Formula	Space group	Case	Functional	Result
W2Mo	Cmcm	+1.6% biaxial strain in the (001) plane	EAM (force field)	E_strained − E_unstrained 12.50 meV per atom; direction-averaged in-plane stress σip (positive for tension) 7.652 GPa
Co3Ni	P63/mmc	-2.4% uniaxial strain along [1-100]	MEAM (force field)	E_strained − E_unstrained 5.655 meV per atom; uniaxial tensile stress (negative in compression) -6.907 GPa
kesterite CZTS	-	-3.6% uniaxial strain along [110]	SG4	E_strained − E_unstrained 6.755 meV per atom; uniaxial tensile stress (negative in compression) -2.980 GPa
PtCu3	P4/nmm	-1.2% biaxial strain in the (001) plane	PET-MAD-S 1.6 (machine-learned potential)	E_strained − E_unstrained 1.296 meV per atom; direction-averaged in-plane stress σip (positive for tension) -1.466 GPa
lanthanum zirconate pyrochlore	-	+2.4% biaxial strain in the (111) plane	PET-OMat-S (machine-learned potential)	E_strained − E_unstrained 14.42 meV per atom; direction-averaged in-plane stress σip (positive for tension) 6.346 GPa
ordered HgS0.6Se0.4	Cm	+1.6% uniaxial strain along [010]	GGA-PBEsol	E_strained − E_unstrained 0.872 meV per atom; uniaxial tensile stress (negative in compression) 0.680 GPa
scheelite-type BaWO4	I41/a	-3.6% uniaxial strain along [001], other dimensions held	PET-OMAD-S (machine-learned potential)	E_strained − E_unstrained 5.611 meV per atom; uniaxial tensile stress (negative in compression) -3.077 GPa
WCu3	Fm-3m	-3.6% biaxial strain in the (001) plane, other dimensions held	EAM (force field)	E_strained − E_unstrained 34.49 meV per atom; direction-averaged in-plane stress σip (positive for tension) -12.22 GPa